Calculated properties

crystal & case & method & remark & cation interlayer distance d_7,8, counted from the positive polar face [Å] \\
\hline
freestanding ZrO$_2$ membrane with (011) faces and 8 cation layers, derived from the polar oIII polymorph (Pca2_1) & polarization along c, per 38 Å² cell: 2 H$_2$O on each side, 1 H⁺ removed from the positive side and added to the negative side & r²SCAN+rVV10 & not checked against measurements & 1.712 \\
a free-standing (101) film of 8 cation layers cut from polar orthorhombic (Pca21) Hf0.5Zr0.5O2 & polar axis c, Hf and Zr in alternate planes, with 2 H2O taken up on each face and 1 × (H⁺ taken off on the positive face and H⁺ added on the negative face) per 37 Å² cell & r²SCAN+rVV10 & not checked against measurements & 1.770 \\